Simulation summary

Zr3TiTa4Ge4 (Amm2) was studied in PET-OMat-S (machine-learned potential), where its energy of formation equals -0.59 eV/atom.
Within r2SCAN, Pt_{Au} (6-fold site) in In2ZnAu7Sb2 (Fmmm) (1 out of 14) is found to have a density of states within about 0.4 eV of the Fermi level of 0.341 states/eV per atom.